{"compound": "SnSi4C5", "space_group": "Cm", "system": "neutral Cu_i center, periodic cell with 30 atoms", "method": "PBEsol", "max. displacement of host atoms [Å]": 0.216}
{"compound": "TaSnSe4", "space_group": "P-3m1", "system": "neutral Sn_i center, periodic cell with 24 atoms", "method": "r2SCAN+D3(BJ)", "max. displacement of host atoms [Å]": 0.546}
{"compound": "RuC2", "space_group": "Pmmn", "system": "neutral O_i center, periodic cell with 24 atoms", "method": "r²SCAN", "max. displacement of host atoms [Å]": 0.202}
{"compound": "Al2S3 (aluminum sulfide)", "space_group": "Cc", "system": "neutral Cu_i center, periodic cell with 30 atoms", "method": "r²SCAN", "max. displacement of host atoms [Å]": 0.126}